Calculated properties

Task: estimate the DD-PBE0 on HSE06 geometries result for vanadium (V, which isn't a vacancy) on Si's site next to a vacancy of Si in 4H-SiC (P63mc) (4H polytype, charge -2, spin 1/2, on the hexagonal site of Si and the quasi-cubic site of Si, about C1 symmetry, nucleus: Si with 4 C at 1.82 to 1.91 Å, 1.82 Å from the atom with the most spin) (remark: the ground state is unsure; the isotropic part lacks core polarization).
Answer: ²⁹Si isotropic hf coupling (A_xx + A_yy + A_zz)/3 24.4 MHz and A_dip(²⁹Si) (A∥ = A_iso + 2A_dip) 0.61 MHz

Q: What does PBEsol on HSE06 geometries give for In on Si's site next to Te on Si's site in diamond cubic Si (Fd-3m) (charge 0, spin 1/2, about C3v symmetry, nucleus: Si with 4 Si at 2.36 Å, 4.27 Å from the atom with the most spin, mean of 3 alike) (remark: the cell is far too small for this state; rough, as it's sensitive to the k-mesh; the isotropic part lacks core polarization)?
A: The ²⁹Si isotropic hf coupling (A_xx + A_yy + A_zz)/3 is -13.4 MHz and the A_dip(²⁹Si) (A∥ = A_iso + 2A_dip) is 0.06 MHz.